Calculated properties

| Crystal | Space group | Theory | Result |
|---|---|---|---|
| In5Ga2Sn4 | C2/m, No. 12 | DFT-r2SCAN | unscreened free-carrier plasma energy ħω_p 6.80 eV; lowest bare plasma energy over all polarisations 6.60 eV; lowest-energy plasmon 12.34 eV; −Re(ε)/Im(ε) at a wavelength of 633 nm 1.6; absorptance averaged over the solar spectrum in the opaque limit 14 %; luminous transmittance of a 10 nm thick film 12 % |
| Ti6Zn2CN | Fm-3m, No. 225 | DFT-r2SCAN | unscreened free-carrier plasma energy ħω_p 3.35 eV; lowest-energy plasmon 15.76 eV; absorptance averaged over the solar spectrum in the opaque limit 48 %; luminous transmittance of a 10 nm thick film 18 %; average imaginary part of the interband relative permittivity (800–2500 nm) 17 |
| RhIrPdPt | R3m, No. 160 | DFT-r2SCAN | unscreened free-carrier plasma energy ħω_p 6.51 eV; lowest bare plasma energy over all polarisations 5.31 eV; −Re(ε)/Im(ε) at a wavelength of 633 nm 0.79; absorptance averaged over the solar spectrum in the opaque limit 21 %; luminous transmittance of a 10 nm thick film 13 %; hyperbolic window width 0.00 eV |
| TiFe3Rh4 | P4/mmm | DFT-r2SCAN | unscreened free-carrier plasma energy ħω_p 3.66 eV; lowest bare plasma energy over all polarisations 3.14 eV; lowest-energy plasmon 9.34 eV; absorptance averaged over the solar spectrum in the opaque limit 41 %; luminous transmittance of a 10 nm thick film 10 %; hyperbolic window width 0.00 eV |
| LaMnFeC2 | I-4m2, No. 119 | DFT-r2SCAN | unscreened free-carrier plasma energy ħω_p 3.67 eV; lowest bare plasma energy over all polarisations 2.73 eV; lowest-energy plasmon 11.82 eV; −Re(ε)/Im(ε) at a wavelength of 633 nm 0.09; absorptance averaged over the solar spectrum in the opaque limit 47 %; luminous transmittance of a 10 nm thick film 30 % |
| W2Ru5ZnB2 | P4/mbm, No. 127 | DFT-r2SCAN | unscreened free-carrier plasma energy ħω_p 3.84 eV; lowest bare plasma energy over all polarisations 1.77 eV; absorptance averaged over the solar spectrum in the opaque limit 42 %; luminous transmittance of a 10 nm thick film 16 %; hyperbolic window width 0.16 eV; average imaginary part of the interband relative permittivity (800–2500 nm) 30 |
| La2Ir2Sn | C2/c, No. 15 | DFT-r2SCAN | unscreened free-carrier plasma energy ħω_p 2.23 eV; lowest bare plasma energy over all polarisations 1.87 eV; lowest-energy plasmon 12.19 eV; absorptance averaged over the solar spectrum in the opaque limit 47 %; luminous transmittance of a 10 nm thick film 25 %; hyperbolic window width 0.00 eV |
| Sb4As3Se | Pm, No. 6 | r²SCAN+rVV10 | unscreened free-carrier plasma energy ħω_p 4.62 eV; lowest bare plasma energy over all polarisations 3.18 eV; lowest-energy plasmon 17.42 eV; −Re(ε)/Im(ε) at a wavelength of 633 nm 0.42; absorptance averaged over the solar spectrum in the opaque limit 27 %; luminous transmittance of a 10 nm thick film 11 % |